Calculated properties

r²SCAN+rVV10 gives C24H26N2O2Si2 (P-1) a computed minimum direct band gap of 2.72 eV.

HSE06 hybrid DFT gives Rb2UTaO6 (No. 225) a computed minimum direct band gap of 3.81 eV.

HSE06 hybrid DFT predicts that InTiF4 (C2/c) has a computed minimum direct band gap of 3.04 eV.

HSE06 hybrid DFT predicts that BaAsSe2F (No. 2) has a computed minimum direct band gap of 2.30 eV and a computed band gap including spin-orbit coupling of 2.10 eV.